Calculated properties

Lu4In2Se7 in No. 65; r2SCAN+rVV10; V/N: 27.9 Å³/atom
BaCeAs2 in No. 166; r2SCAN+rVV10; magnetic moment: 0.00 Bohr magnetons per atom
Pd6P in I4/mmm, (103) surface; r2SCAN; E_vac − E_F: 4.77 eV
Th2Pd in I4/mcm, (101) surface; PBE; E_vac − E_F: 3.16 eV
Ca incorporated in a 30-nanometer Ga17In19N36 film; VASP (PBE+U); trap energy measured from the top of the valence band: 0.4944 eV; base-10 logarithm of the SRH lifetime τ_SRH: -6.73 s; log10(IQE) at J = 10 A cm⁻²: 1.72 %
K3LuI6 in No. 146; r2SCAN+rVV10; V/N: 45.1 Å³/atom
three-coordinated nitrogen in 6-nm-thick HfO2 on top of 1.5-nm-thick SiO2; PBEsol; equivalent oxide thickness (EOT): 2.86 nm
Lu3HfN4(100) in No. 221; PBE; γ_surf: 1.22 J m-2
ZnSbO2Cl in No. 63; r2SCAN+D4; V/N: 21.3 Å³/atom
Ba3Pd2Tl in P-3m1; r2SCAN; V/N: 31.8 Å³/atom
claudetite II (As2O3) in P21/c; r2SCAN; ion-clamped dielectric constant (r²SCAN): 3.57
double perovskite LiLa2NbO6; HSE06; calculated band gap E_g: 5.09 eV